| Compound | Space group | Functional | Result |
|---|---|---|---|
| CsAsBrF3 | P-1 | r2SCAN meta-GGA | elastic stiffness constant C24 -0.2 GPa; elastic stiffness constant C25 0.1 GPa; elastic stiffness constant C26 -0.9 GPa; elastic stiffness constant C34 -4.2 GPa; elastic stiffness constant C35 0.3 GPa; elastic stiffness constant C36 -2.8 GPa |
| V6WRh | Cmmm | r2SCAN meta-GGA | elastic stiffness constant C44 107 GPa; elastic stiffness constant C55 59.5 GPa; elastic stiffness constant C66 46.1 GPa |